CuBiOTe (space group P4/nmm), neutral Te vacancy, 32-atom cell
functional: DFT (PBEsol)
mean outward relaxation of the nearest neighbours around the defect: -0.320 Å
largest displacement of a host atom: 0.321 Å

Co2NiSi6 (space group P-3m1, No. 164), neutral vacancy on the cobalt sublattice (V_Co), 36 atoms/cell
functional: DFT (PBE)
mean outward relaxation of the nearest neighbours around the defect: -0.064 Å
largest displacement of a host atom: 0.188 Å

As3Ga2In3Sb2 (space group Cm, No. 8), neutral vacancy on the antimony sublattice (V_Sb) (next to 4 In), 30 atoms/cell
functional: DFT (r2SCAN)
mean outward relaxation of the nearest neighbours around the defect: -0.333 Å
largest displacement of a host atom: 0.572 Å

GaNbS2Se2 (space group Pm, No. 6), neutral vacancy on the sulfur sublattice (V_S) (2-fold site), 24 atoms/cell
functional: r²SCAN+D3(BJ)
mean outward relaxation of the nearest neighbours around the defect: 0.595 Å
largest displacement of a host atom: 0.772 Å

Be3CdSSe3 (space group R3m, No. 160), neutral vacancy on the cadmium sublattice (V_Cd), 32 atoms/cell
functional: DFT (PBEsol)
mean outward relaxation of the nearest neighbours around the defect: -0.235 Å
largest displacement of a host atom: 0.249 Å

SrCu4As2 (space group R-3m), neutral Sr vacancy, 28-atom cell
functional: DFT (r2SCAN)
mean outward relaxation of the nearest neighbours around the defect: -0.019 Å
largest displacement of a host atom: 0.113 Å

Ba2NbO6Ti (space group P4/mmm, No. 123), neutral titanium-on-barium antisite defect (Ti_Ba), 30 atoms/cell
functional: DFT (r2SCAN)
mean outward relaxation of the nearest neighbours around the defect: -0.007 Å
largest displacement of a host atom: 0.152 Å

HfN4Ti2Zr (space group Pmmm, No. 47), neutral vacancy on the hafnium sublattice (V_Hf), 32 atoms/cell
functional: DFT (r2SCAN)
mean outward relaxation of the nearest neighbours around the defect: 0.035 Å
largest displacement of a host atom: 0.137 Å